Simulation summary

| Compound | Symmetry | Functional | Bulk over shear modulus | Longitudinal sound speed [km/s] | Transverse sound speed [km/s] | Mean sound speed [km/s] | Debye temperature [K] | Minimum lattice thermal conductivity [W/(m K)] |
|---|---|---|---|---|---|---|---|---|
| (N₂H₆)(HPO₃F)₂ | No. 15 | r²SCAN+rVV10 | 3.08 | 4.74 | 2.26 | 2.54 | 357 | 1.1 |